DFT results

the Al/amorphous ZrO<sub>2</sub> interface was studied in r²SCAN (remark: a learned potential made the glass), where its work function Φ of the detached electrode equals 4.168 eV and its work per unit area to separate the interface without relaxation equals 1.999 J m⁻².
Pm-3m NdHg(100) on P41212 TeO2(100) was studied in r²SCAN+rVV10, where its shortest distance across the interface equals 2.20 Å and its dipole-induced potential shift at the interface equals -0.05 eV.
Al substituting for Si at the PtSi(110)/Si(111) interface (sheet concentration of 1.3×10¹⁴ atoms/cm²) was studied in r²SCAN (remark: an idealized interface; this method failed its lab check), where its ΔE (substituting for Si in bulk PtSi, relative to the main interface site) equals -0.07 eV.
a Si<sub>2</sub>CN<sub>4</sub>(100) [Aea2]/Sr<sub>3</sub>SiO(010) [Pnma] junction was studied in r²SCAN+rVV10 with HSE06 band edges, where its valence band step from the substrate to the film equals -3.37 eV and its conduction band step from the substrate to the film equals 1.71 eV.
Within r²SCAN+rVV10, BN(0001) [P6<sub>3</sub>/mmc] on a Ni(111) [Fm-3m] substrate (remark: this method missed its lab check) is found to have a high-frequency relative permittivity ε<sub>∞</sub> of the film normal to the interface of 2.74.
LuIr<sub>2</sub>(100) [Fd-3m] on top of K<sub>3</sub>OI(100) [Pm-3m] was studied in r²SCAN+rVV10 with HSE06 band edges (remark: this method failed a lab check: a barrier's change between two metals on one substrate), where its E<sub>c</sub> − E<sub>F</sub> at the interface equals -0.02 eV and its E<sub>F</sub> − E<sub>v</sub> at the interface equals 2.37 eV.
Within r²SCAN+rVV10, BaCu<sub>2</sub>Se<sub>2</sub>(100) [Pnma] on a LiC(011) [Immm] substrate is found to have a work of separation (WoS) of 1.17 J m⁻², a shortest distance across the interface of 1.87 Å and a dipole-induced potential shift at the interface of 1.58 eV.
TiB<sub>2</sub>(10-11) [P6/mmm] on top of In<sub>2</sub>O<sub>3</sub>(110) [Ia-3] was studied in r²SCAN+rVV10 with HSE06 band edges (remark: this method failed a lab check: a barrier's change between two metals on one substrate), where its E<sub>c</sub> − E<sub>F</sub> at the interface equals -0.54 eV and its E<sub>F</sub> − E<sub>v</sub> at the interface equals 3.14 eV.
Within r²SCAN, the crystalline CuIr/amorphous HfSiO<sub>4</sub> interface (remark: a learned potential made the glass) is found to have a work function Φ of the detached electrode of 5.219 eV and a work per unit area to separate the interface without relaxation of 0.735 J m⁻².
Within r²SCAN, a Pt<sub>3</sub>Si/SiGe(100) Schottky junction is found to have an interfacial energy per unit area (γ<sub>int</sub>) of -0.12 J m⁻².
Within r²SCAN with HSE06 band edges, TaRh3 on Ge(001) (remark: this method failed its lab check) is found to have an E<sub>c</sub> − E<sub>F</sub> at the interface of 0.58 eV and an E<sub>F</sub> − E<sub>v</sub> at the interface of 0.07 eV.
a Ce(001)/Ti<sub>2</sub>N(110) (anti-rutile structure) stack was studied in r²SCAN+rVV10, where its interfacial cleavage energy equals 2.93 J m⁻², its adhesion work (no more than twice the surface energy of the metal) equals 2.92 J m⁻², its wetting angle θ equals 0 ° and its separation between the metal and substrate slabs equals 1.73 Å.
Within r²SCAN with HSE06 band edges, the crystalline NbW/amorphous ZrO<sub>2</sub> interface (remark: a learned potential made the glass; doubtful) is found to have an E<sub>F</sub> − E<sub>v</sub> at the interface of 3.972 eV.
PbZr0.75Ge0.25O3/Ba0.5Pb0.5Hf0.5Ti0.5O3 on Ba0.5Pb0.5Hf0.5Ti0.5O3(001) was studied in a dielectric-dependent hybrid with spin–orbit coupling, where its valence band step from the second layer to the first layer equals 0.374 eV, its calculated band gap E<sub>g</sub> of the first layer equals 3.122 eV and its calculated band gap E<sub>g</sub> of the second layer equals 3.591 eV.
the crystalline Ta<sub>3</sub>MoN<sub>4</sub>/amorphous HfO<sub>2</sub> interface, interfacial oxygen 4.5 nm⁻² was studied in r²SCAN (remark: a learned potential made the glass; this method failed its lab check), where its effective workfunction Φ<sub>eff</sub> equals 4.576 eV.
an Os(0001)/BeO(11−20) (wurtzite structure) stack was studied in r²SCAN+rVV10 (remark: this method failed a lab check: a work of adhesion's change between two substrates), where its interfacial cleavage energy equals 1.09 J m⁻², its adhesion work (no more than twice the surface energy of the metal) equals 1.09 J m⁻² and its wetting angle θ equals 134 °.
Within r²SCAN+rVV10, ZnIn<sub>2</sub>Se<sub>4</sub>(100) [I-4] on a BaTiO<sub>3</sub>(11-20) [R3m] substrate is found to have a work of separation (WoS) of 0.35 J m⁻², a shortest distance across the interface of 2.12 Å and a dipole-induced potential shift at the interface of 1.47 eV.
Within r²SCAN+rVV10, a Zr(0001)/BaF<sub>2</sub>(110) (fluorite structure) stack is found to have a separation between the metal and substrate slabs of 2.38 Å.
TiGa<sub>3</sub>(112) [I4/mmm] on a Gd<sub>2</sub>Ti<sub>2</sub>O<sub>7</sub>(100) [Fd-3m] substrate was studied in r²SCAN+rVV10 (remark: this method failed a lab check: work of separation), where its work of separation (WoS) equals 1.12 J m⁻².
Within r²SCAN with HSE06 band edges, the largely disordered CuNb/amorphous HfO<sub>2</sub> interface, interfacial oxygen 2 nm⁻² (remark: a learned potential made the glass; doubtful) is found to have an E<sub>F</sub> − E<sub>v</sub> at the interface of 3.995 eV.
Within r²SCAN with HSE06 band edges, HfGa3 on Ge(110) (remark: this method failed its lab check) is found to have an E<sub>c</sub> − E<sub>F</sub> at the interface of 0.51 eV and an E<sub>F</sub> − E<sub>v</sub> at the interface of 0.14 eV.
Within r²SCAN+rVV10 with HSE06 band edges, a LaYO<sub>3</sub>(100) [Pnma]/Mg<sub>3</sub>P<sub>2</sub>(110) [Ia-3] junction is found to have a valence band step from the substrate to the film of -1.94 eV and a conduction band step from the substrate to the film of 2.18 eV.
Within r²SCAN+rVV10, YScO<sub>3</sub>(100) [Pnma] on a Pd(110) [Fm-3m] substrate (remark: this method missed its lab check) is found to have an out-of-plane static dielectric constant of the film material (bulk value) of 20.6 and an electronic contribution to the film material's bulk dielectric constant along the normal of 4.44.
Within HSE06 with spin–orbit coupling, the Ga<sub>0.5625</sub>Al<sub>0.4375</sub>N/Ga<sub>0.875</sub>In<sub>0.125</sub>N heterojunction grown on ZnO(0001) (remark: this method failed a lab check: barrier for holes) is found to have a valence band step from the second layer to the first layer of -0.277 eV.